{"compound": "fluorine-covered rutile TiO2(110) slab with 5.2 atop and 5.2 bridge-site F atoms per nm²", "system": "etch step *TiF2 + *O + HF(g) + H2O(g) → *TiF2-F + *O-H + H2O(g) (HF splitting its H-F bond over TiF2 and O, with H2O as the proton's relay), site with four Ti–O bonds (1.86, 1.90, 1.90, 2.02 Å) and two Ti–F bonds (1.97, 1.97 Å) on one Ti in the starting structure, 1.15 nm² per cell", "method": "RPBE//r²SCAN+rVV10", "remark": "not checked against measurements; sensitive to the slab's thickness; the surface is metastable, as it has a lower form", "total co-adsorption energy of the two molecules in the initial state, negative for binding [eV]": -0.20, "reaction energy from the separated reactants to the separated products [eV]": 1.07}
{"compound": "amorphous In-Ga-Zn-O (In:Ga:Zn = 1:4:1)", "system": "O atom (bonded to 1 In, 2 Ga and 1 Zn; 2.57 Å from the defect) at an O vacancy holding one H (charge -1; as H on metal; the missing O was bonded to 2 Ga; nearest metals Ga at 1.9 Å, Ga at 2.3 Å, Zn at 2.6 Å, Ga at 2.9 Å and Zn at 3.0 Å)", "method": "HSE06 on r²SCAN geometries", "remark": "such values missed their lab check; a learned potential made the glass; metals trap two of the electrons, and in HSE06 such forms are almost never as stable as charge +1", "electric quadrupole coupling constant C_Q of the O-17 nucleus [MHz]": -3.03}
{"compound": "the gas-phase ligand exchange Ni(Me-amd)2 + AlH3 → NiH(Me-amd) + AlH2(Me-amd)", "system": "Me-amd: N,N'-dimethylacetamidinate", "method": "r²SCAN-D4//ωB97X-D3(BJ)", "remark": "not checked against measurements; spin-contaminated", "298 K enthalpy of the transition structure for elementary step 1 of 2 on the singlet PES relative to infinitely separated reactants [kJ/mol]": -140.7}
{"compound": "reaction AlH3(N(CH3)3)* → AlH2(N(CH3)3)* + H* on Al-terminated θ-CuAl2(001) precovered with 6.2 I per nm²", "system": "slab cell with a surface area of 1.46 nm²", "method": "harmonic transition-state theory on optB88-vdW//rev-vdW-DF2", "remark": "the same calculation in rev-vdW-DF2 missed its lab check on clean surfaces' barriers; any barrier to entering the layer is left out; may be too fast, as any rise to the separated fragments isn't counted", "log10 of the reactive sticking coefficient at 300 °C, neglecting site blocking by the layer": -1.8}
{"compound": "cubic yttrium oxide", "space_group": "Ia-3", "system": "interstitial W atom, at the lowest point of the migration energy curve", "method": "r2SCAN meta-GGA", "remark": "the supercell may bias an open shell's anisotropy; not checked against measurements", "lowest eigenvalue of the elastic dipole tensor in charge state +2, with the Fermi level at the VBM (positive for lattice expansion) [eV]": 6.4, "intermediate principal double-force moment of the defect (elastic dipole, positive = expansive), charge +2, Fermi level at the top of the valence band [eV]": 10.3, "largest elastic dipole eigenvalue at charge +2, Fermi energy at the valence-band maximum (positive if the lattice expands) [eV]": 14.2}
{"compound": "amorphous In-Zn oxide (In:Zn = 1:1)", "system": "O atom (of a hydroxyl; neighbours In at 2.17 Å (which has 5 O), Zn at 2.18 Å (5 O), In at 2.36 Å (5 O); H at 0.985 Å; 0.98 Å from the defect) at interstitial H (charge -1; as a hydroxyl; nearest metals Zn at 2.5 Å, Zn at 2.5 Å, In at 2.6 Å, In at 2.9 Å and In at 3.1 Å)", "method": "HSE06 ΔSCF on r²SCAN geometries", "remark": "a learned potential made the glass; it may ionize in a larger cell; metals trap two of the electrons, and in HSE06 such forms are almost never as stable as charge +1; includes a lasting rearrangement of the glass; without the cell's charged background, about 0.2 eV higher per unit of positive charge", "EB(O 1s) − ⟨EB(O 1s, defect-free film)⟩ [eV]": 1.53}
{"compound": "wurtzite GaN", "space_group": "P63mc", "system": "Li on Ga's site next to Sn on Ga's site, charge 0, spin 1/2, about C1 symmetry, nucleus: Sn with 4 N at 2.00 to 2.08 Å, part of the defect, 4.67 Å from the atom with the most spin", "method": "DD-PBE0 on HSE06 geometries", "remark": "the isotropic part lacks core polarization", "isotropic ¹¹⁹Sn hyperfine coupling constant A_iso [MHz]": 10.6, "axial component b of the tin-119 hyperfine tensor (A∥ = A_iso + 2b) [MHz]": -0.89}
{"compound": "hydroxylated ZrO2(-111) (monoclinic) with 2.3 terminal OH, 2.3 bridging OH and 2.3 H2O per square nanometre", "system": "reaction O-H* + InMe3 → O-InMe2* + CH4 (first ligand exchange), in-plane supercell area 1.33 nm²", "method": "RPBE//r²SCAN+rVV10", "remark": "r2SCAN+rVV10 missed its lab check on barriers", "ETS − E(separated reactants) [eV]": 0.82, "Eb,rev referenced to the adsorbed products [eV]": 2.05}